Computed values

| formula | symmetry | case | method | HSE06 m_h* in the lightest direction without SOC [mₑ] | HSE06 hole effective mass along the heaviest direction without SOC [mₑ] | assured DOS mass m_d* for holes from non-SOC HSE06 [mₑ] | valence-band N_v*K* (HSE06 hybrid functional, w/o SOC) | assured N_v*K* for holes (HSE06, no SOC) | minimum vertical VB1–VB2 splitting near the valence band edge (HSE06, no SOC) [eV] |
|---|---|---|---|---|---|---|---|---|---|
| InSbTe3 | No. 160 | carriers: holes | HSE06 hybrid DFT | 0.38 | 0.41 | 1.27 | 5.9 | 5.9 | 0.66 |